Crystal	Symmetry	System	Functional	Remark	Result
alpha-Al2O3	-	Ge–H complex (Ge_{Al}–H_{i}), charge -1, C3 symmetry, local vibrational mode: the 2nd highest of 2, a bend or wag of H across its bonds to Ge and Al, 2-fold degenerate	r²SCAN	-	harmonic vibrational wavenumber 1198 cm-1; harmonic vibrational frequency of the deuterated defect (H → D) 886 cm-1
PdP3	Im-3	r2SCAN structure	r2SCAN+SOC	-	specific Sharvin conductance, (001) plane 0.297 ×10¹⁵ S/m²; specific Sharvin conductance, (110) plane 0.297 ×10¹⁵ S/m²; specific Sharvin conductance, (111) plane 0.299 ×10¹⁵ S/m²
Cu (fcc) sigma-3 (111)[1-10] symmetric tilt grain boundary containing Cl	-	one solute atom per 0.66 nm²	RPBE	the same calculation in r2SCAN missed its lab check	segregation energy at the preferred site with respect to the substitutional position in bulk Cu (negative = exothermic) 0.01 eV
polar Pca2₁ phase of Hf0.5Zr0.5O2 with 3.12 cat.% Mg and compensating vacancies on 1.56% of O sites	-	stress-free, one quasi-random Zr16Hf15MgO63 cell	r²SCAN	-	direction-averaged clamped-strain static permittivity 23.6; low-frequency dielectric constant along [100], the long axis, at constant strain 20.3; ε22(0), electronic plus ionic, at fixed strain 25.2; clamped static relative permittivity along the polar axis c 25.3
amorphous In-Ga-Zn oxide (In:Ga:Zn = 1:1:4)	-	Zn atom (bonded to 4 O; 2.99 Å from the defect) at an O vacancy (charge 0; the missing O was bonded to 2 In and 2 Zn; nearest metals In at 1.8 Å, In at 2.2 Å, Zn at 2.4 Å, Zn at 3.0 Å and Zn at 3.4 Å)	LAK on r2SCAN geometries	such values missed their lab check; a learned potential made the glass; it may ionize in a larger cell	electric quadrupole interaction constant C_Q(⁶⁷Zn) -23.1 MHz
gas-phase reaction Hf(OiPr)4 + NH3 → Hf(NH2)(OiPr)3 + iPrOH	-	-	ωB97M(2)//PBE0-D3(BJ)	not checked against measurements; the saddle lies below the separated products; the barrier from the reactants' complex may be much higher	apparent enthalpy barrier of the single step at 298 K, relative to infinitely separated reactants 37.6 kJ mol⁻¹
amorphous ternary oxide containing gallium and zinc in a mole ratio of 1 to 5	-	O atom (bonded to 4 Zn; 3.38 Å from the defect) at interstitial H (charge +1; as a hydroxyl; nearest metals Zn at 2.4 Å, Zn at 2.5 Å, Zn at 2.5 Å, Zn at 2.6 Å and Zn at 2.6 Å)	r²SCAN	not checked against measurements; a learned potential made the glass; without the cell's charged background, about 0.2 eV higher per unit of positive charge; with the core hole its sign may differ	O 1s BE shift (initial state only) vs. mean O BE of the defect-free film 0.15 eV; change in the atom's initial-state O 1s binding energy on introducing the defect 0.17 eV
bare Ru(0001)	-	N atom (bonded to 2 C and Mo, and to Ru of the surface; one of 3 alike) of intact adsorbed Mo(NMe2)4, coverage 0.99 per nm²	r2SCAN on r2SCAN+rVV10 geometries	-	net Bader charge of the nitrogen atom in the ground state -1.13 e; Bader charge of N with the core hole (hole charge included) -1.16 e; Bader electrons gained by the adsorbate upon core-hole creation (overestimates the charge transfer) 0.80
elementary step Rh(cyclo[CCHCHCHCH])(ads) → Rh(ads) + cyclo[CCHCHCHCH](ads) on the Rh(111) surface	-	-	harmonic transition-state theory on rev-vdW-DF2	this method missed its lab check on barriers	log₁₀ of the forward rate constant kf (s⁻¹) at 200 °C 3.1; log₁₀ of the forward rate constant kf (s⁻¹) at 300 °C 4.8; log₁₀ of the forward rate constant kf (s⁻¹) at 400 °C 6.0; common logarithm of the rate constant of the back reaction in s⁻¹ per site, at 300 °C and unit coverages 11.6
the gas-phase ligand exchange WOCl4 + Si2H6 → WH(O)Cl3 + SiH3SiH2Cl	-	-	r2SCAN-D4//ωB97X-D3(BJ)	not checked against measurements	heat of reaction ΔH at 298 K 1.6 kJ mol⁻¹
2H-WSe2	-	B interstitial	r2SCAN+rVV10 with HSE06 band edges	a lower state may be missing; a charge may not be stable	ZPL (h⁺ capture at q = -1) 0.82 eV; dFC (hole capture, initial charge state -1) 0.24 eV; ⟨ħω⟩ (h⁺ capture, initial q = -1) 55 meV; ΔEb (classical, nonradiative hole capture, q = -1) 0.36 eV; emission linewidth at room temperature for hole capture by the -1 charge state 0.30 eV
the gas-phase dissociation FSO3H⁺ → OSFO2 + H⁺	-	parent molecule: fluorosulfonic acid	ωB97M-V//ωB97X-D3(BJ)	not checked against measurements	energy of dissociation at 0 K 6.07 eV
N dangling bond bonded to three Ga in the HfO2/GaN(0001) interfacial region	-	1.1 Å into the GaN from interface 2, the N face, (000-1), of GaN against HfO2, total charge 0, reaction: N• + H2 → N-H + H	r2SCAN + transition-state theory with a kT/h prefactor	one path at one site in one model; the released atom ends up bonded, not free; not checked against measurements	log10(k_reverse [s⁻¹]) at 125 °C, incl. ZPE 2.0; log10(k_reverse [s⁻¹]) at 400 °C, incl. ZPE 6.7
isolated neutral O–Y atom pair	-	lowest electronic state found, relative to the separate atoms	scalar-relativistic PBE0	not checked against measurements	pair potential V(r) at r = 0.15 Å 10303.3 eV; pair potential V(r) at r = 0.2 Å 6035.9 eV; pair potential V(r) at r = 0.25 Å 3855.1 eV; pair potential V(r) at r = 0.3 Å 2539.2 eV; pair potential V(r) at r = 0.35 Å 1729.0 eV; pair potential V(r) at r = 0.4 Å 1216.6 eV
MoSi2	I4/mmm, tetragonal	C11b structure, in biaxial tension in (001), equal strains in the plane, free along its normal	PBEsol	not checked against measurements	biaxial σ_ideal (true stress, first peak) 35.4 GPa; nominal equibiaxial strain at the stress maximum 16 %
Hf(OiPr)4 adsorbed on bare Cu2O(111)	-	coverage 0.81 per nm², intact	r2SCAN+rVV10	-	shortest interfacial Hf-O bond, adsorbate Hf to substrate O 2.09 Å; shortest interfacial O-Cu bond, adsorbate O to substrate Cu 1.87 Å; largest change in hafnium-oxygen bond length on adsorption 0.212 Å; largest change in carbon-oxygen bond length on adsorption 0.048 Å
interstitial hydrogen in amorphous indium gallium oxide (In:Ga = 3:1)	-	charge -1, as a hydroxyl whose O is bonded to In at 2.21 Å, In at 2.22 Å, with the next O 1.79 Å from H	r²SCAN	a learned potential made the glass; this method's wavenumbers just missed their lab check	ω(O-H), harmonic stretch 3322 cm-1; O–H distance 0.987 Å; QTAIM charge of H 0.61 e
LaScO3 crystallized in a perovskite lattice	-	(001) film at +3% biaxial strain, space group P21/m, pseudocubic axes a ≤ b, single domain at 0 K and fixed strain	PBEsol	not checked against measurements	orientationally averaged static dielectric constant 39.4; static relative permittivity along the film normal 29.2; a-axis static dielectric constant 43.9; εb(0) 45.2; εc(0) 29.1
V_O–S complex near the a-Al2O3/a-InGaZn4O7 interface	-	0.1 Å into the amorphous Al2O3 from interface 1	TASK	one site in one model; one charge is only metastable; the glass itself may hold the carrier; includes a wider rearrangement of the stack; the same calculation in HSE06 missed its lab check	(+1/0) charge transition level above the a-InGaZn4O7 VBM -0.44 eV
the third intermediate in the aqueous cleavage of the Si-Si bond of Si(NH2)3-SiH3 (a cluster model of silicon-rich nitride) by HF	-	3 further explicit waters, etchant at 1 mol/L, associative path; at this point: adduct	ωB97M-V/SMD//B3LYP-D4	-	Si–Si(leaving group) Wiberg bond index 0.87; central Si atomic charge (IAO) 1.40 e; IAO atomic charge on the departing Si atom 0.27 e; WBI of the newly formed Si–O bond 0.74
a free-standing (112) film of 8 cation layers cut from tetragonal (P42/nmc) ZrO2	-	indexed on a 3.6 × 3.6 × 5.2 Å cell, with 1 × (O replaced by 2 Cl) on each face per 37 Å² cell	one-shot HSE06 on r2SCAN+rVV10 orbitals and geometries	not checked against measurements; it may have no barrier to the lower form; only metastable	surface energy σ (mean of both faces, relative to the crystal and free HCl and H2O at 0 K) 0.4 J/m²; relative energy ΔE with the bulk m-phase (P21/c) and isolated HCl and H2O at 0 K as reference states 221.3 meV per cation; ΔE per O → 2 Cl exchange vs. the bare slab (HCl in, H2O out, negative if favorable) -2.708 eV; ionisation energy change ΔIE from the bare film (bulk band-edge reference, two-face average) 2.91 eV
anatase TiO2 with 1 Dy for Ti and 1 interstitial H in 8 formula units	-	lowest arrangement found, stress-free, space group P1, the ideal anatase cell's axes a ≤ b	PBEsol on r2SCAN+rVV10 geometries	this method missed its lab check	a-axis high-frequency permittivity ε∞ 5.92; ε∞ along b 6.23; optical permittivity ε∞ along c 5.64
isolated neutral Mg–Sr atom pair	-	lowest electronic state found, spin-unrestricted	scalar-relativistic r2SCAN	-	expectation value of the total spin-squared operator S² at r = 3 Å 0.05; expectation value of the total spin-squared operator S² at r = 3.25 Å 0.00; expectation value of the total spin-squared operator S² at r = 3.5 Å 0.00; expectation value of the total spin-squared operator S² at r = 3.75 Å 0.00
Zr2Ni12P7	P-6, hexagonal	r2SCAN structure	PBEsol	-	product of bulk resistivity and electron mean free path for current along a, with constant mean free path 56.0 ×10⁻¹⁶ Ω m²; product of bulk resistivity and electron mean free path for current along c, with constant mean free path 24.8 ×10⁻¹⁶ Ω m²; ρ0λ from the directionally averaged conductivity in the constant-mean-free-path approximation 39.4 ×10⁻¹⁶ Ω m²